Calculations on HeTi36 (space group P-6m2, hexagonal) (non-spin-polarized) with r²SCAN yield a volume per atom of 17.0 Å³/atom. With r²SCAN, we obtain for LaLi4Pd2 (space group P42/mnm, tetragonal) a volume per atom of 18.4 Å³/atom. Calculations on PtSnTe (space group Pca21, orthorhombic) with r²SCAN yield a volume per atom of 23.4 Å³/atom. With r²SCAN, we obtain for Cu73Si23 (space group P-6m2) (no spin) a volume per atom of 11.6 Å³/atom. With r²SCAN+rVV10, we obtain for Mn2Na2S3 (space group C2/c, monoclinic) a volume per atom of 20.7 Å³/atom. Calculations on NaRhSe2 (space group P-3m1, trigonal) with r²SCAN+rVV10 yield a volume per atom of 20.1 Å³/atom. With r²SCAN, we obtain for InNTi3 (space group P4/mmm, tetragonal) (non-spin-polarized) a volume per atom of 14.6 Å³/atom. Calculations on CaO4Ra3 (space group C2/m, monoclinic) with r²SCAN yield a volume per atom of 20.9 Å³/atom.